First-principles data

According to RPBE-D3//r²SCAN+rVV10, atomic H adsorbed on amorphous SiO2 with 4.1 Si-CH3 per nm² (adsorbate surface density 0.69 × 10¹⁸ m⁻²) (remark: not checked against measurements; one small patch, and a learned potential made the glass; at best metastable, as a reacted form is lower in r2SCAN+rVV10) has an adsorption energy (negative if bound) of -0.04 eV and an adsorption energy using one-half the total energy of free H$_{2}$ as the zero of 2.24 eV.